BaH9Mg2Rb3 in No. 164 by HSE => theoretical band gap 3.39 eV
Ca3Cr2O12Si3 in No. 230 by HSE => theoretical band gap 5.36 eV
H3S2 in No. 1 by HSE => theoretical band gap 4.66 eV
C8H10BrNO in P-1 by HSE => theoretical band gap 3.67 eV
AtBa2Bi in No. 166 by r2SCAN+rVV10 => theoretical band gap 1.15 eV
F9KRb3Zn2 in No. 164 by HSE => theoretical band gap 0.00 eV
Pb3(XeF2)11(PF6)6 in C2/m by HSE => theoretical band gap 4.41 eV
Au5Ba4Sr in No. 123 by r²SCAN => theoretical band gap 0.00 eV
CaLa2SbN in P4/mmm by r2SCAN+rVV10 => theoretical band gap 0.00 eV
Y4Si2C in C2/m by HSE => theoretical band gap 0.00 eV
Hf2K3NaS6 in No. 12 by r²SCAN => theoretical band gap 2.64 eV
Y3Au3Bi4 in I-43d by HSE => theoretical band gap 0.75 eV
Cr2Li3S6U in No. 12 by HSE => theoretical band gap 0.06 eV
Sc5Ni2Ag in I4/mcm by r²SCAN => theoretical band gap 0.00 eV
O6Pt3Y in No. 65 by HSE => theoretical band gap 0.00 eV
Cs2MgMnF6 in R3m by HSE => theoretical band gap 6.07 eV